Calculated properties

Calculations on the third transition state in the aqueous cleavage of the Si-Si bond of Si(OH)F-Si on an edge of a ten-atom cage cut from silicon and capped with H, as on a (100) face (a cluster model of silicon) by NH2O⁻ (3 further explicit waters, etchant at 1 mol/L, associative path; at this point: H transfer) with ωB97M-V/SMD//B3LYP-D4 yield a q_IAO(central Si) of 1.59 e and an IAO atomic charge on the departing Si atom of -0.20 e. With ωB97M-V/SMD//B3LYP-D4, we obtain for intermediate 2 of the OH⁻-induced Si-Si bond cleavage of Si(SiH3)2(OH)-SiH3, a cluster model of silicon, in water (6 further explicit waters, etchant at 1 mol/L, associative path; at this point: with the bond broken and a new group on the center) a q_IAO(central Si) of 1.03 e and an IAO atomic charge on the departing Si atom of -0.24 e. Calculations on the third intermediate in the aqueous cleavage of the Si-Si bond of Si(SiH3)F2-SiH3 (a cluster model of silicon) by HF2⁻ (6 further explicit waters, etchant at 1 mol/L, associative path; at this point: with the bond broken and a new group on the center) with ωB97M-V/SMD//B3LYP-D4 yield a q_IAO(central Si) of 1.67 e and an IAO atomic charge on the departing Si atom of -0.28 e. With ωB97M-V/SMD//B3LYP-D4, we obtain for the third transition state in the aqueous cleavage of the Si-Si bond of Si(OH)3-SiH2SiH3 (a cluster model of silicon) by OH⁻ (3 further explicit waters, etchant at 1 mol/L, associative path; at this point: H transfer) a q_IAO(central Si) of 1.91 e and an IAO atomic charge on the departing Si atom of -0.11 e.